Calculated properties

Crystal	Case	Functional	Remark	Number of orders of magnitude by which the uptake rate on bare Si exceeds that on SiOCH at 400 °C	Number of orders of magnitude by which the uptake rate on bare Si exceeds that on SiOCH at 500 °C	Number of orders of magnitude by which the uptake rate on bare Si exceeds that on SiOCH at 600 °C
bare Si(100), with buckled dimers (p(2×2)) versus methylated amorphous SiO2 (a model of SiOCH), with 2.8 Si-CH3 and 1.4 OH per nm²	initial uptake of SiH3Cl with no inhibitor, at 10 Pa precursor	transition-state theory on r²SCAN+rVV10 (no better than guessing on published processes)	this method missed its lab check on sticking probabilities; first steps on ideal surfaces, not a film's selectivity; one patch of a glass that a learned potential made; the slab may have a lower form; this approach missed its lab check on selectivity	7.1	6.2	5.0